Computed values

orthorhombic Sc5Ga2Te (No. 69), neutral V_Te center, 32-atom cell, from the pure elements / PBEsol / E_form 4.15 eV